r2SCAN+rVV10 predicts that 4H-SiC(0001), with one H on each top Si atom, after adsorbing 2.0 HCl per nm² (0.98 nm² cell) (remark: a rebuilt layer, which a real surface needn't reach; on the hexagonally stacked one of this polytype's two terraces) has a Bader charge state (average net charge) of newly added Cl attached to 1 Si of -0.79 e and a mean length of the Cl-Si bonds formed by added Cl with Si coordination number 1 of 2.071 Å.
LDA predicts that TiO2:Al,H (rutile, 1 Al_Ti + 1 H_i in 8 f.u.) (most energetically favorable configuration examined, (101) film epitaxially constrained to the MoO2 lattice, symmetry P1) (remark: not checked against measurements; for one orientation of the dopants) has a calculated band gap of 2.22 eV.
RPBE-D3//r2SCAN+rVV10 predicts that Sc(MeCp)3 adsorbed on α-cristobalite SiO2(101) with 4.9 single silanols per nm² (molecular adsorption, coverage 0.61 nm⁻²) (remark: the same calculation in r2SCAN+rVV10 missed its lab check; partly dissociated, with a bond stretched by over 18%) has an E_ads (negative for stable adsorption) of -0.97 eV.
ωB97M-V//ωB97X-D3(BJ) gives the gas-phase dissociation Ir(CO)(NO) → Ir(CO) + NO (remark: not checked against measurements; unsure, as CCSD(T) disagrees) a bond cleavage energy at 0 K of 2.04 eV.